According to r2SCAN, B4InIr4 [P42/n] has a magnitude of the B quadrupole coupling constant of 1.71 MHz and a highest pure quadrupole resonance frequency of boron of 0.870 MHz. According to r2SCAN, Al4Ba2GaGe3 [P-4m2] has a magnitude of the Ga quadrupole coupling constant of 28.0 MHz and a highest pure quadrupole resonance frequency of gallium of 14.0 MHz.